DFT results

| compound | space group | method | result |
|---|---|---|---|
| MnIn2O4 | Fd-3m | DFT-r2SCAN | volume per atom 13.2 Å3/atom |
| Li2Ba4SrGa2P4H2S2 | Pc | r2SCAN with the gap of HSE06, with independent particles | film k at 248 nm 1.55; index of refraction of the film at 248 nm 2.59 |